First-principles data

Calculations on BaBi<sub>6</sub>O (No. 164) with r2SCAN yield an average volume per atom of 35 A^3/atom.
Calculations on Tb2MgGe2 (P4/mbm) with r2SCAN (remark: 4f levels left out) yield a calculated bandgap energy of 0.0 eV.
With r2SCAN+rVV10, we obtain for K<sub>2</sub>Hg<sub>3</sub>Cd<sub>3</sub>PoTe<sub>6</sub> (No. 174) a magnetic moment of 0.0 Bohr magnetons per atom.
With HSE06, we obtain for K<sub>2</sub>AuAl<sub>3</sub>Te<sub>6</sub> (No. 15) a calculated direct band gap of 2.44 eV.
Calculations on CoNb2O6 (P42/mnm) with r2SCAN+U, with HSE06's ε∞ yield a frequency of the highest optical mode at the Γ point (LO–TO splitting included) of 858 cm^-1 and a maximum principal refractive index n<sub>max</sub> of 2.40.
Calculations on Zr(SeO<sub>3</sub>)<sub>2</sub> (No. 4) with r2SCAN+rVV10 yield a rigidity modulus of 25.2 GPa and a Young's modulus of 59.9 GPa.
With HSE06, we obtain for Li<sub>14</sub>Mg<sub>4</sub>Cd<sub>2</sub>ZnSi<sub>7</sub>Te<sub>28</sub> (No. 8) a calculated bandgap energy of 2.1 eV.
With Boltzmann equation in r2SCAN, we obtain for Rb<sub>4</sub>Hg<sub>3</sub>Zn<sub>3</sub>Ge<sub>2</sub>Se<sub>12</sub> (No. 15) (temperature: 300) an average lattice thermal conductivity at room temperature from the Boltzmann transport equation with r2SCAN of 0.30 W/m-K, a worst-direction phonon thermal conductivity k<sub>ph</sub> at room temperature (Boltzmann transport, r2SCAN) of 0.25 W/m-K, a ratio of maximum to minimum directional lattice thermal conductivity at room temperature from the Boltzmann transport equation with the r2SCAN functional of 1.42, a mean relative phonon linewidth at room temperature (r2SCAN) of 7.2 % and an off-diagonal share of κ<sub>lat</sub> at room temperature with the r2SCAN meta-GGA of 56 %.